Computed values

* free-standing brookite TiO2(210) slab with 4 cation layers, Miller indices referred to a 9.2 × 5.4 × 5.1 Å cell, clean surface: r2SCAN+rVV10 (remark: not checked against measurements) surface stress along the cell's 5.12 Å edge (positive if tensile) -3.04 N/m, surface stress perpendicular to the cell's 5.12 Å edge (positive if tensile) 0.06 N/m, magnitude of the shear surface stress along the cell's 5.12 Å edge 0.00 N/m
* InGaZnO4 (amorphous, quench rate = 3 K/ps), Ga atom (bonded to 5 O; 2.63 Å from the defect) at interstitial H (charge -1; as a hydroxyl; nearest metals Ga at 2.4 Å, Ga at 2.5 Å, Zn at 2.5 Å, Ga at 2.6 Å and In at 2.7 Å): LAK on r2SCAN geometries (remark: such values missed their lab check; a learned potential made the glass; metals trap two of the electrons, and in HSE06 such forms are almost never as stable as charge +1; includes a lasting rearrangement of the glass) quadrupole coupling C_Q of ⁷¹Ga -8.5 MHz